{"compound": "reaction HF + GeH(SiH3)3 → GeHF(SiH3)2 + SiH4 in aqueous solution", "system": "undissociated species, c = 1 mol/L, pure H2O as implicit solvent only", "method": "PBE0-D3(BJ)/SMD//B3LYP-D4", "remark": "checked against only a few measurements; the continuum hydrates HF too weakly", "ΔrG(25 °C) [kJ mol⁻¹]": -7.2}